clean (110) face of GaAs, reaction Zn(CH3)2(g) → ZnCH3* + CH3* (dissociative adsorption; ZnCH3 goes to the As atom and CH3 to the Ga atom) at two top atoms that face each other across a trough (bare Ga and bare As), cell cross-section 1.35 nm² parallel to the surface; r2SCAN+rVV10; ΔE_ZPE of the intrinsic activation barrier (adsorbed state → TS) -0.02 eV; zero-point energy correction to the transition-state energy relative to the separated reactants 0.02 eV; ZPE correction to the adsorption energy of the unreacted adsorbed state 0.04 eV; zero-point vibrational energy (ZPVE) correction to the reaction energy of the product relative to the separated reactants 0.05 eV
O vacancy with 2 N in place of 2 O beside it near the interface of amorphous Al2O3 on ZnO(11-20), 0.5 Å into the a-Al2O3 from interface 1; r2SCAN (remark: one site in one model; the glass itself may hold the carrier; the same calculation in HSE06 missed its lab check); Fermi level position above the ZnO VBM where the stable charge state changes between +1 and 0 1.21 eV
C-type Y2O3, Zr(Y)–V(O) complex, charge 0, spin 1/2, on the Y site with 6 O at a mean 2.28 Å, about C1 symmetry, nucleus: O with 4 Y at 2.23 to 2.30 Å, 4.28 Å from the atom with the most spin; HSE06; Fermi contact hyperfine coupling a_iso of ¹⁷O -7.82 MHz; anisotropic ¹⁷O hyperfine coupling constant b (A∥ = a + 2b) -2.54 MHz; ¹⁷O quadrupole coupling constant -0.82 MHz; nuclear quadrupole coupling asymmetry η 0.81; net unpaired spin inside the atomic Voronoi polyhedron 0.044 electrons; s contribution to the site's PAW-sphere spin magnetisation 0.001 electrons
Mo3Si (No. 223), titanium diffusion by exchange with a vacancy, Mo-site species + V_Mo pair, chemical-potential range cut off by elemental precipitation or spontaneous vacancies, stability against other compounds not imposed; optB86b-vdW on r2SCAN geometries (remark: the same calculation in r2SCAN missed its lab check; diffusion in real samples may be far faster); E_a for diffusion, equilibrium c_v, Mo-rich 5.22 eV; E_a for diffusion, equilibrium c_v, Si-rich 4.82 eV